Calculated properties

| Crystal | Space group | System | Theory | Remark | Result |
|---|---|---|---|---|---|
| Ta5WC6 | C2/m, #12 | - | MS1 | doubtful | electronic density of states near the Fermi level (within about 0.4 eV) 0.347 states/eV per atom |
| Cu5Al11 | P4mm, #99 | - | M11-L | - | electronic density of states near the Fermi level (within about 0.4 eV) 0.329 states/eV per atom |
| Nb2V2CN3 | P3m1, #156 | - | HISS+SOC | - | electronic density of states near the Fermi level (within about 0.4 eV) 0.256 states/eV per atom |
| ZrNi2Si2 | I4/mmm | Mg substituting for Ni, 1 in 10 | vdW-DF-cx | - | electronic density of states near the Fermi level (within about 0.4 eV) 0.500 states/eV per atom |
| HfPt3Se8 | P-3m1, #164 | neutral Vac_Pt defect (site 2 of 2), 36-atom supercell | SOGGA | - | electronic density of states near the Fermi level (within about 0.4 eV) 0.333 states/eV per atom |
| Hf3Ti3C2N4 | P3m1, #156 | W_Hf defect (site 3 of 3), 1 in every 12 substituted | DFT (PBEsol) | - | electronic density of states near the Fermi level (within about 0.4 eV) 0.317 states/eV per atom |
| Ta2W2S7Se | Cm, #8 | - | r²SCAN+D3(BJ) | - | electronic density of states near the Fermi level (within about 0.4 eV) 0.266 states/eV per atom |
| Ta2WSe4Te2 | P3m1, #156 | As_Se defect (site 2 of 4), 1 in every 16 substituted | v2-sregTM | doubtful: the cell's symmetry or starting geometry may have kept it from a lower structure | electronic density of states near the Fermi level (within about 0.4 eV) 0.573 states/eV per atom |
| Zr6In4AlGa | I4/mmm, #139 | - | TM | - | electronic density of states near the Fermi level (within about 0.4 eV) 0.683 states/eV per atom |
| Co3AuN | Pm-3m | neutral Au vacancy, 35-atom cell | DFT (PBEsol) | - | electronic density of states near the Fermi level (within about 0.4 eV) 1.089 states/eV per atom; spin polarization near the Fermi level -63.38 %; total magnetic moment per cell 30.22 Bohr magnetons; largest single-site spin moment (m_max) 1.406 Bohr magnetons |
| ditantalum silicide | I4/mcm, #140 | Ti_Ta defect, 1 in every 16 substituted | r2SCAN meta-GGA | - | electronic density of states near the Fermi level (within about 0.4 eV) 0.546 states/eV per atom |
| Ti5Sn3 | P63/mcm | La substituting for Ti (15-fold site), 1 in 20 | HSE03 | - | electronic density of states near the Fermi level (within about 0.4 eV) 0.631 states/eV per atom |